aqueous protolytic equilibrium [Mn(NH3)2(H2O)4]²⁺ ⇄ [Mn(NH3)2(OH)(H2O)3]⁺ + H⁺ by r²SCAN-D4/SMD//B3LYP-D4 with 12 explicit outer waters (remark: the same calculation in ωB97M-V/SMD missed its lab check; the method's mean absolute error on like measurements is 2.6 log units) → pKa value at 25 °C 5.5
aqueous protolytic equilibrium [V(OH)(H2O)5]²⁺ ⇄ [V(OH)2(H2O)4]⁺ + H⁺ by r²SCAN-D4/SMD//B3LYP-D4 with no outer waters and a literature proton hydration energy (remark: the same calculation in ωB97M-V/SMD missed its lab check; the method's mean absolute error on like measurements is 4.0 log units) → pKa value at 25 °C 0.5
VO(C2H5NO2)(OH)2(H2O)2+ = VO2(C2H4NO2)(H2O) + 2 H2O + H+ (aqueous), ligand, in any protonation state: glycinate by PBE0-D3(BJ)/SMD//B3LYP-D4 with no outer waters and a literature proton hydration energy (remark: the same calculation in ωB97M-V/SMD missed its lab check; the method's mean absolute error on like measurements is 4.1 log units) → pKa value at 25 °C -4.5
dissociation of [VO2Cl(H2O)3] into [VO2Cl(OH)]⁻, H⁺ and 2 H2O in water by ωB97M-V/SMD//B3LYP-D4 with no outer waters and a literature proton hydration energy (remark: this method missed its lab check; the method's mean absolute error on like measurements is 4.1 log units) → pKa value at 25 °C -7.3, standard reaction Gibbs energy at 25 °C -41.6 kJ/mol
formation of [SiO(C6H4O2)(OH)2]²⁻(aq) and H⁺(aq) from [Si(C6H4O2)(OH)3]⁻(aq), ligand, in any protonation state: catecholate by ωB97M-V/SMD//B3LYP-D4 with 12 explicit outer waters plus a DLPNO-CCSD(T) correction found without them (remark: the same calculation in ωB97M-V/SMD missed its lab check; the method's mean absolute error on like measurements is 1.9 log units) → pKa value at 25 °C 13.1
formation of [TeO2F2(OH)2]²⁻(aq) and H⁺(aq) from [TeOF2(OH)3]⁻(aq) by PBE0-D3(BJ)/SMD//B3LYP-D4 with 12 explicit outer waters (remark: the same calculation in ωB97M-V/SMD missed its lab check; the method's mean absolute error on like measurements is 2.2 log units) → pKa value at 25 °C 4.0
the aqueous equilibrium [Ni(C5H7O2)(H2O)4]⁺ ⇌ [Ni(C5H7O2)(OH)(H2O)3] + H⁺, ligand, in any protonation state: acetylacetonate by PBE0-D3(BJ)/SMD//B3LYP-D4 with no outer waters and a literature proton hydration energy (remark: the same calculation in ωB97M-V/SMD missed its lab check; the method's mean absolute error on like measurements is 4.1 log units) → pKa value at 25 °C 15.1
acid ionization [Hf(H3SiO4)(OH)3(H2O)2](aq) ⇌ H⁺(aq) + [Hf(H3SiO4)(OH)4(H2O)]⁻(aq), ligand, in any protonation state: silicate by ωB97M-V/SMD//B3LYP-D4 with no outer waters and a literature proton hydration energy (remark: this method missed its lab check; the method's mean absolute error on like measurements is 4.1 log units) → pKa value at 25 °C 5.6, standard reaction Gibbs energy at 25 °C 32.1 kJ/mol
acid dissociation equilibrium [Fe(C2H3N3)(H2O)5]³⁺ ⇌ [Fe(C2H3N3)(OH)(H2O)4]²⁺ + H⁺ in water, ligand, in any protonation state: 1,2,4-triazole by r²SCAN-D4/SMD//B3LYP-D4 with no outer waters and a literature proton hydration energy (remark: the same calculation in ωB97M-V/SMD missed its lab check; the method's mean absolute error on like measurements is 4.0 log units) → pKa value at 25 °C -7.7
the aqueous equilibrium [Cd(OH)(H2O)5]⁺ ⇌ [Cd(OH)2(H2O)3] + H2O + H⁺ by ωB97M-V/SMD//B3LYP-D4 with no outer waters and a literature proton hydration energy (remark: this method missed its lab check; the method's mean absolute error on like measurements is 4.1 log units) → pKa value at 25 °C 9.2, standard reaction Gibbs energy at 25 °C 52.5 kJ/mol
[Ag(C2H3N3)(H2O)2]⁺ = [Ag(C2H2N3)(H2O)] + H2O + H⁺ (aqueous), ligand, in any protonation state: 1,2,4-triazole by ωB97M-V/SMD//B3LYP-D4 with 12 explicit outer waters plus a DLPNO-CCSD(T) correction found without them (remark: the same calculation in ωB97M-V/SMD missed its lab check; the method's mean absolute error on like measurements is 1.9 log units) → pKa value at 25 °C 4.1
the aqueous equilibrium [Sn(OH)2(H2O)] ⇌ [Sn(OH)3]⁻ + H⁺ by r²SCAN-D4/SMD//B3LYP-D4 with 12 explicit outer waters (remark: the same calculation in ωB97M-V/SMD missed its lab check; the method's mean absolute error on like measurements is 2.6 log units) → pKa value at 25 °C 4.9
acid ionization [WO2Cl(OH)(H2O)2](aq) ⇌ H⁺(aq) + [WO2Cl(OH)2(H2O)]⁻(aq) by ωB97M-V/SMD//B3LYP-D4 with 12 explicit outer waters plus a DLPNO-CCSD(T) correction found without them (remark: the same calculation in ωB97M-V/SMD missed its lab check; the method's mean absolute error on like measurements is 1.9 log units) → pKa value at 25 °C 3.2
formation of [WOF6]²⁻(aq) and H⁺(aq) from [WF6(OH)]⁻(aq) by ωB97M-V/C-PCM//B3LYP-D4 with no outer waters and a literature proton hydration energy (remark: the same calculation in ωB97M-V/SMD missed its lab check) → pKa value at 25 °C -8.5
acid dissociation equilibrium [Au(NH3)(H2O)3]³⁺ ⇌ [Au(NH3)(OH)(H2O)2]²⁺ + H⁺ in water by LC-ωPBE-D3(BJ)/SMD//B3LYP-D4 with no outer waters and a literature proton hydration energy (remark: the same calculation in ωB97M-V/SMD missed its lab check; the method's mean absolute error on like measurements is 4.1 log units) → pKa value at 25 °C -14.0
acid ionization [MoO2(C3H3O4)(OH)(H2O)](aq) ⇌ H⁺(aq) + [MoO2(C3H2O4)(OH)(H2O)]⁻(aq), ligand, in any protonation state: malonate by ωB97M-V/C-PCM//B3LYP-D4 with no outer waters and a literature proton hydration energy (remark: the same calculation in ωB97M-V/SMD missed its lab check) → pKa value at 25 °C -3.2
aqueous protolytic equilibrium [Cd(C3H4N2)(H2O)5]²⁺ ⇄ [Cd(C3H3N2)(H2O)5]⁺ + H⁺, ligand, in any protonation state: pyrazole by r²SCAN-D4/SMD//B3LYP-D4 with no outer waters and a literature proton hydration energy (remark: the same calculation in ωB97M-V/SMD missed its lab check; the method's mean absolute error on like measurements is 4.0 log units) → pKa value at 25 °C 8.8
[Ga(OH)2(H2O)4]⁺ = [Ga(OH)3(H2O)2] + H2O + H⁺ (aqueous) by ωB97M-V/SMD//B3LYP-D4 with 12 explicit outer waters plus a DLPNO-CCSD(T) correction found without them (remark: the same calculation in ωB97M-V/SMD missed its lab check; the method's mean absolute error on like measurements is 1.9 log units) → pKa value at 25 °C 3.4
H⁺ release from aqueous [Pd(OH)(H2O)3]⁺ to form dissolved [Pd(OH)2(H2O)2] by PBE0-D3(BJ)/SMD//B3LYP-D4 with 12 explicit outer waters (remark: the same calculation in ωB97M-V/SMD missed its lab check; the method's mean absolute error on like measurements is 2.2 log units) → pKa value at 25 °C 3.7
H⁺ release from aqueous [Fe(OH)(H2O)5]⁺ to form dissolved [Fe(OH)2(H2O)4] by PBE0-D3(BJ)/SMD//B3LYP-D4 with 12 explicit outer waters (remark: the same calculation in ωB97M-V/SMD missed its lab check; the method's mean absolute error on like measurements is 2.2 log units) → pKa value at 25 °C 8.5
aqueous equilibrium C4H4O5²⁻ ⇌ C4H3O5³⁻ + H⁺, ligand, in any protonation state: L-malate by ωB97M-V/C-PCM//B3LYP-D4 with no outer waters and a literature proton hydration energy (remark: the same calculation in ωB97M-V/SMD missed its lab check) → pKa value at 25 °C 35.1
aqueous protolytic equilibrium [YF(H2O)7]²⁺ ⇄ [YF(OH)(H2O)6]⁺ + H⁺ by LC-ωPBE-D3(BJ)/SMD//B3LYP-D4 with no outer waters and a literature proton hydration energy (remark: the same calculation in ωB97M-V/SMD missed its lab check; the method's mean absolute error on like measurements is 4.1 log units) → pKa value at 25 °C 12.0
aqueous protolytic equilibrium [VF(H2O)5]²⁺ ⇄ [VF(OH)(H2O)4]⁺ + H⁺ by ωB97M-V/SMD//B3LYP-D4 with no outer waters and a literature proton hydration energy (remark: this method missed its lab check; the method's mean absolute error on like measurements is 4.1 log units) → pKa value at 25 °C -2.7, standard reaction Gibbs energy at 25 °C -15.4 kJ/mol
ionic dissociation of C6H5N3 in liquid H2O yielding C6H4N3⁻ + H⁺, ligand, in any protonation state: benzotriazole by DLPNO-CCSD(T)/CBS//B3LYP-D4 plus ωB97M-V/SMD solvation with no outer waters and a literature proton hydration energy (remark: the same calculation in ωB97M-V/SMD missed its lab check; the method's mean absolute error on like measurements is 3.2 log units) → pKa value at 25 °C 11.8
the aqueous equilibrium [WOF4(H2O)] ⇌ [WOF4(OH)]⁻ + H⁺ by PBE0-D3(BJ)/SMD//B3LYP-D4 with no outer waters and a literature proton hydration energy (remark: the same calculation in ωB97M-V/SMD missed its lab check; the method's mean absolute error on like measurements is 4.1 log units) → pKa value at 25 °C -4.0
acid ionization [Cu(C4H4O6)(H2O)3](aq) ⇌ H⁺(aq) + [Cu(C4H3O6)(H2O)3]⁻(aq), ligand, in any protonation state: L-tartrate by LC-ωPBE-D3(BJ)/SMD//B3LYP-D4 with no outer waters and a literature proton hydration energy (remark: the same calculation in ωB97M-V/SMD missed its lab check; the method's mean absolute error on like measurements is 4.1 log units) → pKa value at 25 °C 9.6
the aqueous equilibrium C6H13NO4 ⇌ C6H12NO4⁻ + H⁺, ligand, in any protonation state: bicinate by ωB97M-V/C-PCM//B3LYP-D4 with no outer waters and a literature proton hydration energy (remark: the same calculation in ωB97M-V/SMD missed its lab check) → pKa value at 25 °C 8.8
aqueous equilibrium C6H7NO6²⁻ ⇌ C6H6NO6³⁻ + H⁺, ligand, in any protonation state: nitrilotriacetate by ωB97M-V/SMD//B3LYP-D4 with no outer waters and a literature proton hydration energy (remark: this method missed its lab check; the method's mean absolute error on like measurements is 3.0 log units) → pKa value at 25 °C 15.0, standard reaction Gibbs energy at 25 °C 85.7 kJ/mol
aqueous protolytic equilibrium [Ga(H2PO4)(H2O)5]²⁺ ⇄ [Ga(H2PO4)(OH)(H2O)4]⁺ + H⁺, ligand, in any protonation state: phosphate by ωB97M-V/SMD//B3LYP-D4 with no outer waters and a literature proton hydration energy (remark: this method missed its lab check; the method's mean absolute error on like measurements is 4.1 log units) → pKa value at 25 °C -2.1, standard reaction Gibbs energy at 25 °C -12.2 kJ/mol
aqueous protolytic equilibrium [InF(H2O)5]²⁺ ⇄ [InF(OH)(H2O)4]⁺ + H⁺ by DLPNO-CCSD(T)/CBS//B3LYP-D4 plus ωB97M-V/SMD solvation with no outer waters and a literature proton hydration energy (remark: the same calculation in ωB97M-V/SMD missed its lab check; the method's mean absolute error on like measurements is 4.4 log units) → pKa value at 25 °C 1.9
ionic dissociation of C9H7NO in liquid H2O yielding C9H6NO⁻ + H⁺, ligand, in any protonation state: 8-hydroxyquinolinate by ωB97M-V/C-PCM//B3LYP-D4 with no outer waters and a literature proton hydration energy (remark: the same calculation in ωB97M-V/SMD missed its lab check) → pKa value at 25 °C 16.6
acid ionization [Sb(C2H3O2)(OH)2(H2O)](aq) ⇌ H⁺(aq) + [Sb(C2H3O2)(OH)3]⁻(aq), ligand, in any protonation state: acetate by ωB97M-V/SMD//B3LYP-D4 with 12 explicit outer waters (remark: this method missed its lab check; the method's mean absolute error on like measurements is 1.6 log units) → pKa value at 25 °C 5.8, standard reaction Gibbs energy at 25 °C 32.9 kJ/mol